r2SCAN run on Ge2TeSe (R-3m, no. 166) finished: electron density of states mass = 0.75 m_e, effective density of conduction states at 300 K = 1.6e+19 per cm³, distance to the next conduction band = 0.00 eV, hole mass = 0.035 m_e, hole density of states mass = 0.10 m_e, effective density of valence states at 300 K = 7.9e+17 per cm³
r²SCAN+rVV10 run on C20H11NO2 (C2/c, no. 15) finished: electron density of states mass = 6.8 m_e, effective density of conduction states at 300 K = 4.4e+20 per cm³, distance to the next conduction band = 0.00 eV, hole mass = 2.7 m_e, hole density of states mass = 2.5 m_e, effective density of valence states at 300 K = 9.8e+19 per cm³
r2SCAN run on TeSO4 (Ima2) finished: electron density of states mass = 2.7 m_e, effective density of conduction states at 300 K = 1.1e+20 per cm³, distance to the next conduction band = 0.11 eV, hole mass = 4.0 m_e, hole density of states mass = 7.3 m_e, effective density of valence states at 300 K = 5e+20 per cm³
r²SCAN+rVV10 run on KOsCl2F6 (Pmmn, no. 59) finished: electron density of states mass = 20 m_e, effective density of conduction states at 300 K = 2.2e+21 per cm³, distance to the next conduction band of its spin = 0.00 eV, hole mass = 26 m_e, hole density of states mass = 18 m_e, effective density of valence states at 300 K = 2e+21 per cm³
r²SCAN+rVV10 run on Cs3Y3ZrS8 (R-3m, no. 166) finished: electron density of states mass = 0.64 m_e, effective density of conduction states at 300 K = 1.3e+19 per cm³, distance to the next conduction band = 0.26 eV, hole mass = 0.92 m_e, hole density of states mass = 2.2 m_e, effective density of valence states at 300 K = 8.2e+19 per cm³
r2SCAN run on AmNbO4 (P2/c, no. 13) finished: electron density of states mass = 9.6 m_e, effective density of conduction states at 300 K = 7.5e+20 per cm³, distance to the next conduction band of its spin = 1.17 eV, hole mass = 27 m_e, hole density of states mass = 29 m_e, effective density of valence states at 300 K = 4e+21 per cm³
r²SCAN+rVV10 run on C10H16Cl2N4O8 (P-1, no. 2) finished: electron density of states mass = 16 m_e, effective density of conduction states at 300 K = 1.5e+21 per cm³, distance to the next conduction band = 0.00 eV, hole mass = 8.0 m_e, hole density of states mass = 7.3 m_e, effective density of valence states at 300 K = 5e+20 per cm³
r2SCAN run on argyrodite Li6O(PO4)Cl finished: electron density of states mass = 0.58 m_e, effective density of conduction states at 300 K = 1.1e+19 per cm³, distance to the next conduction band = 2.34 eV, hole density of states mass = 42 m_e, effective density of valence states at 300 K = 6.9e+21 per cm³, distance to the next valence band = 0.00 eV
r²SCAN+rVV10 run on Ba2GdCl7 (P21/c) finished: electron density of states mass = 38 m_e, effective density of conduction states at 300 K = 5.9e+21 per cm³, distance to the next conduction band of its spin = 0.00 eV, distance to the conduction bottom of the other spin = 1.16 eV, hole mass = 14 m_e, hole density of states mass = 7.8 m_e
r2SCAN run on SrHfSiO5 (C2/c) finished: electron density of states mass = 0.82 m_e, effective density of conduction states at 300 K = 1.8e+19 per cm³, distance to the next conduction band = 0.33 eV, hole mass = 1.4 m_e, hole density of states mass = 8.0 m_e, effective density of valence states at 300 K = 5.7e+20 per cm³
r²SCAN+rVV10 run on C6H18B10O2 (P-1) finished: electron density of states mass = 6.9 m_e, effective density of conduction states at 300 K = 4.6e+20 per cm³, distance to the next conduction band = 0.01 eV, hole density of states mass = 18 m_e, effective density of valence states at 300 K = 1.9e+21 per cm³, distance to the next valence band = 0.04 eV
r²SCAN+rVV10 run on C14H12BrNO2 (Pc, no. 7) finished: electron density of states mass = 26 m_e, effective density of conduction states at 300 K = 3.3e+21 per cm³, distance to the next conduction band = 0.00 eV, hole mass = 6.2 m_e, hole density of states mass = 8.3 m_e, effective density of valence states at 300 K = 6e+20 per cm³
r2SCAN run on TmAgS2 (I41md, no. 109) finished: electron density of states mass = 0.29 m_e, effective density of conduction states at 300 K = 3.9e+18 per cm³, distance to the next conduction band = 0.31 eV, hole mass = 0.60 m_e, hole density of states mass = 1.9 m_e, effective density of valence states at 300 K = 6.6e+19 per cm³
r²SCAN+rVV10 run on Rb3CeBi2Te6 (C2/m) finished: electron density of states mass = 11 m_e, effective density of conduction states at 300 K = 8.6e+20 per cm³, distance to the next conduction band of its spin = 0.00 eV, hole density of states mass = 19 m_e, effective density of valence states at 300 K = 2e+21 per cm³, distance to the next valence band of its spin = 0.97 eV
r²SCAN+U run on BaCo2(P2O7)2 (P-1) finished: electron density of states mass = 18 m_e, effective density of conduction states at 300 K = 1.8e+21 per cm³, distance to the next conduction band of its spin = 0.02 eV, hole mass = 8.3 m_e, hole density of states mass = 9.1 m_e, effective density of valence states at 300 K = 6.9e+20 per cm³
r2SCAN run on BaPbF6 (R-3) finished: electron density of states mass = 0.82 m_e, effective density of conduction states at 300 K = 1.9e+19 per cm³, hole mass = 9.8 m_e, hole density of states mass = 31 m_e, effective density of valence states at 300 K = 4.2e+21 per cm³, distance to the next valence band = 0.00 eV
r²SCAN+rVV10 run on Bi2TeSe2 (Immm, no. 71) finished: electron density of states mass = 0.59 m_e, effective density of conduction states at 300 K = 1.1e+19 per cm³, distance to the next conduction band = 0.15 eV, hole mass = 0.28 m_e, hole density of states mass = 0.45 m_e, effective density of valence states at 300 K = 7.5e+18 per cm³
r2SCAN run on BaZnF6 (R-3m, no. 166) finished: electron density of states mass = 13 m_e, effective density of conduction states at 300 K = 1.2e+21 per cm³, distance to the next conduction band of its spin = 0.00 eV, hole mass = 3.9 m_e, hole density of states mass = 4.8 m_e, effective density of valence states at 300 K = 2.6e+20 per cm³
r²SCAN+U run on Rb2V3F8 (C2/m) finished: electron density of states mass = 0.38 m_e, effective density of conduction states at 300 K = 5.9e+18 per cm³, distance to the next conduction band of its spin = 1.44 eV, distance to the conduction bottom of the other spin = 0.11 eV, hole mass = 39 m_e, hole density of states mass = 19 m_e
r²SCAN+rVV10 run on C16H13BrO (P-1) finished: electron density of states mass = 6.7 m_e, effective density of conduction states at 300 K = 4.3e+20 per cm³, distance to the next conduction band = 0.31 eV, hole mass = 41 m_e, hole density of states mass = 19 m_e, effective density of valence states at 300 K = 2e+21 per cm³
r2SCAN run on Cs8ZrMo6O24 (C2/m, no. 12) finished: electron density of states mass = 13 m_e, effective density of conduction states at 300 K = 1.1e+21 per cm³, distance to the next conduction band = 0.01 eV, hole density of states mass = 13 m_e, effective density of valence states at 300 K = 1.1e+21 per cm³, distance to the next valence band = 0.06 eV
r²SCAN+rVV10 run on K3Sr2PaTe6 (C2/m, no. 12) finished: electron density of states mass = 24 m_e, effective density of conduction states at 300 K = 2.9e+21 per cm³, distance to the next conduction band = 0.12 eV, hole mass = 2.8 m_e, hole density of states mass = 6.8 m_e, effective density of valence states at 300 K = 4.4e+20 per cm³
r²SCAN+U+rVV10 run on CsTlNiBr6 (P312, no. 149) finished: electron density of states mass = 0.76 m_e, effective density of conduction states at 300 K = 1.7e+19 per cm³, distance to the next conduction band of its spin = 0.88 eV, distance to the conduction bottom of the other spin = 0.04 eV, hole mass = 3.7 m_e, hole density of states mass = 7.3 m_e
r²SCAN+rVV10 run on Cs3Ge2Cl7 (I4/mmm, no. 139) finished: electron density of states mass = 0.94 m_e, effective density of conduction states at 300 K = 2.3e+19 per cm³, distance to the next conduction band = 0.00 eV, hole mass = 0.19 m_e, hole density of states mass = 0.52 m_e, effective density of valence states at 300 K = 9.5e+18 per cm³